Simulation summary

Q: What does r2SCAN give for S diffusion along the Σ7 (21-30)[0001] symmetric tilt grain boundary in hcp Ru (remark: this method missed its lab check)?
A: The segregation energy relative to the most stable site in bulk Ru (negative = favourable) is -2.44 eV.